Calculated properties

Rb₂Li₂SnO₄ (C2/m, No. 12) / optB88-vdW / calculated electronic band gap 2.17 eV
GaVO₄ (P2/c, No. 13) / SevenNet-l3i5 (machine-learned potential) / minimum optical phonon frequency ω_min at the Γ point (imaginary modes negative) 119.2 cm^-1
In₆NP₂As₃ (P3m1, No. 156), (0001) in-plane biaxial strain of +2% / PET-OMAD-S (machine-learned potential) (remark: without LO-TO splitting) / highest-frequency Γ mode without LO–TO splitting 502 cm^-1
Ta₂InAl (I4̄m2, No. 119) / MACE-MPA-0 (machine-learned potential) / minimum optical phonon frequency ω_min at the Γ point (imaginary modes negative) 64.36 cm^-1
CdHgZn₂Se₄ (I4̄, No. 82) / DFT (PBEsol) / electron effective mass m* 0.04 mₑ
Ga₂TeSe (R3m, No. 160), (0001) in-plane biaxial strain of +1.5% / HSE06+D3 / volume 28.6 A^3/atom
NaLaVO₄ (P4/nmm, No. 129), ε_[001] = -0.75%, uniaxial / DFT (PBEsol) (remark: not the ground state) / net magnetic moment μ 0.11 μ_B/atom
InAg (P6₃/mmc, No. 194) / r2SCAN+rVV10 / density of states within about 0.2 eV of the Fermi energy 0.406 states/eV per atom / mean carrier speed at the Fermi energy 11.19 10⁵ m/s
hexagonal Ni₃In, (112̄0) in-plane biaxial strain of +3% / DFT (PBEsol) / volume 12.9 A^3/atom
Cd₅S₄Te (R3m, No. 160) / r2SCAN+D4 (remark: doubtful: it includes the strain energy of another functional's geometry) / enthalpy of formation -0.74 eV atom⁻¹
NaAgF6 (R-3), -1% uniaxial strain along [1-100] / r2SCAN meta-GGA (remark: doubtful: two programs disagree under PBEsol) / volume 13.8 A^3/atom
Li₂HfI₆ (R3̄, No. 148) / HSE06+D3 / calculated minimum direct energy gap 3.157 eV
LuTiNO₂ (I2₁2₁2₁, No. 24) / DFT (PBEsol) / electron effective mass m* 0.70 mₑ
AgGaSe₂O₈ (C2/m, No. 12), (001) in-plane biaxial strain of -1% / r2SCAN+D3(BJ)-ATM / minimum optical phonon frequency ω_min at the Γ point (imaginary modes negative) 54.50 cm^-1 / average ε∞ 3.334 / static refractive index n(0) averaged over directions 1.826
W₂RuAl₃ (P6₃/mmc, No. 194) / PBEsol+DMFT / long-time d-shell moment in the paramagnet (maximum over sites) 0.060 Bohr magnetons / largest instantaneous d-shell magnetic moment 1.387 Bohr magnetons / quasiparticle mass renormalization 1.035
Rb2SCl4IBr (I4mm) / PBEsol+D3 / calculated minimum direct energy gap 1.218 eV